Q: What does DFT-HSE06 give for a (1 0 0) slab of AgPS (space group Pnma) (11.8 Å slab)?
A: The ionisation energy is 4.98 eV.

Task: estimate the rVV10 result for a 2D slab of MoS4W (space group Cmm2) (2 ML).
Answer: ionisation energy 5.56 eV

Task: estimate the BEEF-vdW result for a (10-10) slab of BiCs2I6In (space group R-3) (5.1 Å slab).
Answer: ionisation energy 5.27 eV

Q: What does PBEsol+D3(BJ) give for the (100) surface of MgLa2SiO6 (space group I4/m) (10.7 Å film)?
A: The ionisation energy is 5.99 eV.